Q: What does ωB97M-V//ωB97X-D3(BJ) give for the gas-phase dissociation Se(NH2)(NEt2)⁻ → Se(NH2) + NEt2⁻ (remark: not checked against measurements; the ion is at best metastable)?
A: The ΔE$_{diss}$(0 K) is 1.09 eV.

Task: estimate the ωB97M-V//ωB97X-D3(BJ) result for the gas-phase dissociation BMe2(acac)⁻ → BMe(acac)⁻ + CH3 (acac: acetylacetonato) (remark: not checked against measurements).
Answer: ΔE$_{diss}$(0 K) 2.93 eV

Task: estimate the ωB97M-V//ωB97X-D3(BJ) result for the gas-phase dissociation MgCpCl⁺ → MgCl + Cp⁺ (remark: not checked against measurements).
Answer: ΔE$_{diss}$(0 K) 3.14 eV

Task: estimate the ωB97M-V//ωB97X-D3(BJ) result for the gas-phase dissociation TeCl(OSiMe3)⁻ → Te(OSiMe3) + Cl⁻ (remark: not checked against measurements).
Answer: ΔE$_{diss}$(0 K) 1.26 eV

Q: What does ωB97M-V//ωB97X-D3(BJ) give for the gas-phase dissociation YCl3(thf)⁺ → YCl2(thf)⁺ + Cl (thf: tetrahydrofuran) (remark: not checked against measurements)?
A: The ΔE$_{diss}$(0 K) is 1.24 eV.

Task: estimate the ωB97M-V//ωB97X-D3(BJ) result for the gas-phase dissociation MgCpCl⁻ → MgCp⁻ + Cl (remark: not checked against measurements).
Answer: ΔE$_{diss}$(0 K) 4.14 eV

Task: estimate the ωB97M-V//ωB97X-D3(BJ) result for the gas-phase dissociation Si(OMe)3(acac)⁻ → Si(OMe)3⁻ + acac (acac: acetylacetonato) (remark: not checked against measurements).
Answer: ΔE$_{diss}$(0 K) 3.74 eV

Q: What does ωB97M-V//ωB97X-D3(BJ) give for the gas-phase dissociation CoCp(thf)⁻ (in loosely held pieces) → CoCp⁻ + THF (thf: tetrahydrofuran) (remark: not checked against measurements; a structure keeps a stray imaginary mode; the ion is at best metastable; a dipole-bound anion wouldn't show in this basis)?
A: The ΔE$_{diss}$(0 K) is 0.12 eV.